Computed values

Compound, Symmetry, System, Functional, Moment within spheres of topmost atoms (Ni) [μB]
BaLa₂NiO₅ (barium lanthanum nickel oxide), Immm, "(1 0 0) slab, top layer BaLa₂NiO₅, then BaLa₂NiO₅", r2SCAN+U, 1.58